{"compound": "hexagonal lanthana", "space_group": "P-3m1", "system": "strontium–hydrogen defect pair (Sr_{La}–H_{i}), net charge 0 e", "method": "r2SCAN meta-GGA", "atoms-in-molecules (AIM) charge of one lanthanum atom 3.3 Å from the defect's center [e]": 2.05, "atoms-in-molecules (AIM) charge of one lanthanum atom 3.4 Å from the defect's center [e]": 2.08, "atoms-in-molecules (AIM) charge of one oxygen atom 3.4 Å from the defect's center [e]": -1.37, "atoms-in-molecules (AIM) charge of one lanthanum atom 3.5 Å from the defect's center [e]": 2.09, "atoms-in-molecules (AIM) charge of one oxygen atom 3.5 Å from the defect's center [e]": -1.38, "atoms-in-molecules (AIM) charge of one oxygen atom 3.8 Å from the defect's center [e]": -1.37}